Simulation summary

Calculations on SrLiRb$_2$Cl$_5$ (Cmc2$_1$) with r2SCAN+rVV10 yield an average partial charge on rubidium by Bader partitioning of 0.86 e, an average partial charge on lithium by Bader partitioning of 0.90 e, an average partial charge on strontium by Bader partitioning of 1.62 e and an average partial charge on chlorine by Bader partitioning of -0.85 e.

With r2SCAN, we obtain for K$_2$C$_3$O$_3$N$_3$H (Cmcm) an average partial charge on potassium by Bader partitioning of 0.88 e, an average partial charge on carbon by Bader partitioning of 1.89 e, an average partial charge on oxygen by Bader partitioning of -1.32 e, an average partial charge on nitrogen by Bader partitioning of -1.33 e and an average partial charge on hydrogen by Bader partitioning of 0.52 e.

Calculations on AuAg$_5$F$_8$ (I$\bar{4}$) with r2SCAN yield an average partial charge on silver by Bader partitioning of 0.79 e, an average partial charge on gold by Bader partitioning of 1.45 e and an average partial charge on fluorine by Bader partitioning of -0.67 e.

Calculations on TiIn$_3$Br$_6$ (P2$_1$/c) with r2SCAN+U+rVV10 yield an average partial charge on indium by Bader partitioning of 0.75 e, an average partial charge on titanium by Bader partitioning of 1.79 e and an average partial charge on bromine by Bader partitioning of -0.67 e.